First-principles data

crystal & system & method & minimum O–Ti bond length [Å] & d$_{max}$(O–Ti) [Å] & O–Ta bond length to the adsorbate [Å] \\
\hline
clean anatase TiO$_{2}$(101) surface & surface O atom (bonded to 2 Ti, and to Ta of the adsorbate; 0.1 Å above the adsorbate-free surface's top heavy atom) beside intact adsorbed TaCl5, coverage 0.86 × 10¹⁴ cm⁻² & r²SCAN+rVV10 & 2.00 & 2.05 & 1.99 \\